First-principles data

otherwise H-terminated Si(110), reaction AsH3(g) → AsH2* + H* (dissociative adsorption) at two bonded surface atoms (bare Si and bare Si), A = 1.25 nm² per surface cell / r²SCAN+rVV10 / TS distance between the As and Si atoms that become bonded: 2.39 Å / TS distance between the H and Si atoms that become bonded: 2.12 Å / TS bond length of the As–H bond that is cleaved: 1.66 Å / lower bound on ν‡ (imaginary mode, absolute value): 823 1/cm
clean (001) surface of silicon with 2×1 periodicity, reaction AsH2C(CH3)3(g) → AsHC(CH3)3* + H* (dissociative adsorption; AsHC(CH3)3 goes to the Si atom and H to the Ge atom) at neighbouring atoms of two dimers in one row (bare Si and bare Ge), A = 2.36 nm² per surface cell / r²SCAN+rVV10 / TS distance between the As and Si atoms that become bonded: 2.38 Å / TS distance between the H and Ge atoms that become bonded: 1.86 Å / TS bond length of the As–H bond that is cleaved: 1.81 Å / lower bound on ν‡ (imaginary mode, absolute value): 663 1/cm